Task: estimate the PBEsol on rescaled r2SCAN geometries result for decohesion at a (100) layer of copper atoms substituting for titanium in cubic titanium mononitride (space group Fm-3m) (2.79 Cu per nm² or 1 per 4 primitive cells of the plane, neutral cell, cut between atomic planes 2.12 Å apart, with Ti and N outermost on both sides) (remark: not checked against measurements).
Answer: change in rigid work of separation per Cu atom relative to the pure crystal -0.56 eV, maximum traction under rigid separation (estimated at the r2SCAN peak-traction opening) 30.5 GPa and relative change in maximum cleavage stress with respect to the pristine crystal, estimated at the separation where the r²SCAN traction peaks -9.0 %